Calculated properties

Compound & Case & Theory & Remark & Result \\
\hline
arsenic dangling bond with three Ga neighbours plus an added Cl atom, near the interface of a HfO$_{2}$ on GaAs(110) stack & 1.1 Å into the GaAs from interface 2, the lower (110) face of GaAs against HfO2 & HSE06 & one site in one model; the site was built around H, so may be tight; a lower structure may be missing; the passivant doesn't stay bonded at the defect; the defect moves or rebonds away from this site; its depth differs with its charge; not checked against measurements & energy required to remove the Cl atom to a free neutral atom at fixed defect charge -1 2.64 eV; energy gain upon attaching an isolated chlorine atom with the electron chemical potential at the VBM of GaAs 2.52 eV; chlorine binding energy referenced to the isolated atom (Fermi energy at the center of the GaAs bandgap, positive if favorable) 2.82 eV; BE w.r.t. free Cl atom (positive = bound, E$_{F}$ at GaAs CB edge) 3.44 eV \\
oxygen vacancy with an added chlorine atom near the interface of amorphous HfO$_{2}$ deposited on monolayer MoS$_{2}$ & 1.1 Å into the amorphous HfO2 from interface 1 & HSE06+D3(BJ) & one site in one model; the defect moves or rebonds away from this site; a lower structure may be missing; not checked against measurements & Cl binding energy vs. the free atom, positive when bound, E$_{F}$ at the 1L-MoS$_{2}$ VBM 1.26 eV; binding energy (positive if bound) relative to a free Cl atom, Fermi level at mid-gap of monolayer MoS$_{2}$ 2.32 eV; energy to remove the bound Cl as a free atom, with E$_{F}$ at the CBM of monolayer MoS$_{2}$ 3.38 eV \\
Si DB (back bonds: 2 Si, 1 O) + Cl near the SiO$_{2}$/Si(001) interface & 1.3 Å into the Si from interface 1 & HSE06 & one site in one model; the site was built around H, so may be tight; a lower structure may be missing; not checked against measurements & energy required to remove the Cl atom to a free neutral atom at fixed defect charge 0 4.27 eV; binding energy relative to an isolated Cl atom with the Fermi level at the Si valence band maximum (positive = bound) 3.99 eV; E$_{bind}$ (isolated Cl atom reference, E$_{F}$ = E$_{V}$ + E$_{g}$/2 of Si, > 0 if bound) 4.27 eV; E$_{bind}$ (isolated Cl atom reference, E$_{F}$ = E$_{CBM}$(Si), > 0 if bound) 4.27 eV \\
Cl-decorated V_O near the interface between the (001) face of monoclinic HfO$_{2}$ and amorphous SiO$_{2}$ & 0.7 Å into the monoclinic HfO2 from interface 1 & HISS & one site in one model; the defect moves or rebonds away from this site; not checked against measurements & energy required to remove the Cl atom to a free neutral atom at fixed defect charge +1 3.02 eV; binding energy (positive if bound) relative to a free Cl atom (Fermi level at the VBM of monoclinic HfO2) -1.45 eV; binding energy (positive if bound) relative to a free Cl atom (Fermi level at mid-gap of monoclinic HfO2) 1.81 eV \\
an N vacancy with added Cl near the interface of Si3N4 on the polar faces of Al0.25Ga0.75N & 1.2 Å into the amorphous Si3N4 from interface 1, the metal face, (0001), of Al0.25Ga0.75N against Si3N4 & HSE06 & one site in one model; includes a wider rearrangement of the stack; not checked against measurements & energy required to remove the Cl atom to a free neutral atom at fixed defect charge 0 1.47 eV; BE w.r.t. free Cl atom (positive = bound, E$_{F}$ at Al$_{0.25}$Ga$_{0.75}$N CB edge) 0.90 eV \\